## Mo(C2H4)Br3(ads) → MoBr3(ads) + C2H4(ads) on Mo(110)
r2SCAN+rVV10//rev-vdW-DF2 results
remark: the same calculation in rev-vdW-DF2 missed its lab check; a lower path, on which other bonds change too, may exist; a reactant or product has no intact minimum; further bonds break past the saddle
activation barrier from the adsorbed reactant: 0.87 eV

## dissociation of adsorbed N2H4 into 2 adsorbed NH2 on Rh(111) with 4.0 preadsorbed NH per nm², surface cell area 1.01 nm²
r2SCAN+rVV10//rev-vdW-DF2 results
remark: the same calculation in rev-vdW-DF2 missed its lab check on clean surfaces' barriers; the slab's lower magnetic state isn't used
activation barrier from the adsorbed reactant: 0.49 eV
reverse activation barrier from the separately adsorbed products: 1.85 eV
energy of the transition state less that on the clean surface, both relative to the gas: 0.36 eV

## cleavage of adsorbed BN(C(CH3)(NCH3))(CH3) into surface-bound N,N'-dimethylacetamidinate and B* on the (0001) face of ruthenium, Me-amd: N,N'-dimethylacetamidinate
optB88-vdW//rev-vdW-DF2 results
remark: the same calculation in rev-vdW-DF2 missed its lab check
activation barrier from the adsorbed reactant: 1.13 eV

## Ir(CH2CHCH2)(CH2CCH2)(ads) → Ir(CH2CHCH2)(ads) + CH2CCH2(ads) on Ir(211)
optB88-vdW//rev-vdW-DF2 results
remark: the same calculation in rev-vdW-DF2 missed its lab check
activation barrier from the adsorbed reactant: 0.72 eV